Computed values

According to LDA+U, GaVO4 [I-4, tetragonal] has a calculated electronic band gap of 3.50 eV.
At the vdW-DF2 level, YScO2H2 [P-4m2, tetragonal] shows a harmonic average of the effective mass of holes over crystal directions of 1.794 m0.
According to MACE-MPA-0 (machine-learned potential), CsKLi2Cl4 [Cmmm, orthorhombic] has a V/N of 30.3 Å³/atom.
According to r2SCAN+SOC, Ba5N2S2 [C2/m, monoclinic] has a harmonic average of the effective mass of holes over crystal directions of 2.307 m0.